First-principles data

Calculations on a pair of neutral V and Pt atoms in vacuum (lowest electronic state found, relative to the separated-atom limit) with scalar-relativistic ωB97M-V (remark: not checked against measurements) yield an interaction energy at a separation of 0.3 Å of 9979.0 eV, an interaction energy at a separation of 0.35 Å of 6659.4 eV, an interaction energy at a separation of 0.4 Å of 4542.9 eV, an interaction energy at a separation of 0.45 Å of 3184.9 eV, an interaction energy at a separation of 0.5 Å of 2297.9 eV and an interaction energy at a separation of 0.6 Å of 1264.6 eV.
With scalar-relativistic LDA, we obtain for a pair of neutral Te and Ba atoms in vacuum (lowest electronic state found, relative to the separated-atom limit) (remark: not checked against measurements) an interaction energy at a separation of 2.4 Å of -2.484 eV and an interaction energy at a separation of 2.6 Å of -3.838 eV.
Calculations on an isolated pair of neutral Hf and W atoms (lowest electronic state found, relative to the separate atoms) with scalar-relativistic ωB97M-V (remark: not checked against measurements; lacks spin-orbit coupling, which matters here) yield an interaction energy at a separation of 1.8 Å of 1.691 eV, an interaction energy at a separation of 2 Å of -1.364 eV and an interaction energy at a separation of 2.2 Å of -2.142 eV.
With scalar-relativistic PBE0, we obtain for a pair of neutral B and Ti atoms in vacuum (lowest electronic state found, relative to the separated-atom limit) (remark: not checked against measurements) an interaction energy at a separation of 1.4 Å of 0.621 eV, an interaction energy at a separation of 1.5 Å of -0.474 eV and an interaction energy at a separation of 1.6 Å of -1.074 eV.
Calculations on a pair of neutral Cl and Ni atoms in vacuum (lowest electronic state found, relative to the separated-atom limit) with scalar-relativistic MP2 (remark: not checked against measurements) yield an interaction energy at a separation of 0.5 Å of 911.2 eV, an interaction energy at a separation of 0.6 Å of 510.3 eV, an interaction energy at a separation of 0.7 Å of 276.7 eV, an interaction energy at a separation of 0.8 Å of 155.2 eV, an interaction energy at a separation of 0.9 Å of 91.08 eV and an interaction energy at a separation of 1 Å of 55.31 eV.
With scalar-relativistic Hartree-Fock, we obtain for a pair of neutral Ar and Zr atoms in vacuum (lowest electronic state found, relative to the separated-atom limit) (remark: not checked against measurements) an interaction energy at a separation of 0.25 Å of 7853.2 eV, an interaction energy at a separation of 0.3 Å of 5162.9 eV, an interaction energy at a separation of 0.35 Å of 3605.1 eV, an interaction energy at a separation of 0.4 Å of 2554.5 eV, an interaction energy at a separation of 0.45 Å of 1815.1 eV and an interaction energy at a separation of 0.5 Å of 1328.9 eV.
Calculations on an isolated pair of neutral Be and Pd atoms (lowest electronic state found, relative to the separate atoms) with scalar-relativistic PBE0 (remark: not checked against measurements) yield an interaction energy at a separation of 0.125 Å of 8471.6 eV, an interaction energy at a separation of 0.15 Å of 6138.5 eV, an interaction energy at a separation of 0.2 Å of 3621.6 eV, an interaction energy at a separation of 0.25 Å of 2336.7 eV, an interaction energy at a separation of 0.3 Å of 1553.8 eV and an interaction energy at a separation of 0.35 Å of 1058.5 eV.
Calculations on a pair of neutral H and Nb atoms in vacuum (lowest electronic state found, relative to the separated-atom limit) with scalar-relativistic LDA (remark: not checked against measurements) yield an interaction energy at a separation of 0.6 Å of 63.28 eV, an interaction energy at a separation of 0.7 Å of 36.95 eV, an interaction energy at a separation of 0.8 Å of 21.79 eV, an interaction energy at a separation of 0.9 Å of 12.63 eV, an interaction energy at a separation of 1 Å of 6.858 eV and an interaction energy at a separation of 1.1 Å of 3.109 eV.
With scalar-relativistic PBE0, we obtain for a pair of neutral He and Mo atoms in vacuum (lowest electronic state found, relative to the separated-atom limit) (remark: not checked against measurements) an interaction energy at a separation of 1.3 Å of 5.921 eV, an interaction energy at a separation of 1.4 Å of 4.211 eV, an interaction energy at a separation of 1.5 Å of 2.938 eV, an interaction energy at a separation of 1.6 Å of 2.060 eV, an interaction energy at a separation of 1.8 Å of 1.090 eV and an interaction energy at a separation of 2 Å of 0.634 eV.
With scalar-relativistic ωB97M-V, we obtain for a pair of neutral Sr and Ag atoms in vacuum (lowest electronic state found, relative to the separated-atom limit) (remark: not checked against measurements) an interaction energy at a separation of 0.3 Å of 10626.7 eV, an interaction energy at a separation of 0.35 Å of 7241.1 eV, an interaction energy at a separation of 0.4 Å of 5119.4 eV, an interaction energy at a separation of 0.45 Å of 3599.9 eV, an interaction energy at a separation of 0.5 Å of 2606.3 eV and an interaction energy at a separation of 0.6 Å of 1481.8 eV.
Calculations on a pair of neutral H and Kr atoms in vacuum (lowest electronic state found, relative to the separated-atom limit) with scalar-relativistic CCSD(T) (remark: not checked against measurements) yield an interaction energy at a separation of 1.2 Å of 4.938 eV, an interaction energy at a separation of 1.3 Å of 3.665 eV, an interaction energy at a separation of 1.4 Å of 2.742 eV, an interaction energy at a separation of 1.5 Å of 2.063 eV, an interaction energy at a separation of 1.6 Å of 1.558 eV and an interaction energy at a separation of 1.8 Å of 0.893 eV.
Calculations on an isolated pair of neutral Mo and Hf atoms (lowest electronic state found, relative to the separate atoms) with scalar-relativistic r2SCAN (remark: not checked against measurements) yield an interaction energy at a separation of 0.8 Å of 592.2 eV, an interaction energy at a separation of 0.9 Å of 349.9 eV and an interaction energy at a separation of 1 Å of 208.3 eV.
Calculations on a pair of neutral Sn and Te atoms in vacuum (lowest electronic state found, relative to the separated-atom limit) with scalar-relativistic PBE0 (remark: not checked against measurements) yield an interaction energy at a separation of 2.4 Å of -3.878 eV.
With scalar-relativistic MP2, we obtain for a pair of neutral Ru and Bi atoms in vacuum (lowest electronic state found, relative to the separated-atom limit) (remark: not checked against measurements) an interaction energy at a separation of 1 Å of 311.6 eV and an interaction energy at a separation of 1.1 Å of 202.6 eV.
Calculations on a pair of neutral Mo and Os atoms in vacuum (lowest electronic state found, relative to the separated-atom limit) with scalar-relativistic MP2 (remark: not checked against measurements; lacks spin-orbit coupling, which matters here; far from CCSD(T), as second order isn't enough) yield an interaction energy at a separation of 1.4 Å of 21.77 eV and an interaction energy at a separation of 1.5 Å of 8.634 eV.
With scalar-relativistic ωB97M-V, we obtain for a pair of neutral Sr and Os atoms in vacuum (lowest electronic state found, relative to the separated-atom limit) (remark: not checked against measurements) an interaction energy at a separation of 0.8 Å of 609.0 eV, an interaction energy at a separation of 0.9 Å of 370.7 eV and an interaction energy at a separation of 1 Å of 227.4 eV.